Compound & Symmetry & Method & Remark & Energy of mixing from Ba3TiSn2O9 and Sr3TiSn2O9 in the P-3m1 structure [meV/atom] \\
\hline
Ba2SrTiSn2O9 & P-3m1, trigonal & r²SCAN-L & doubtful: the cell and its end members may not have kept one structure & 2.896 \\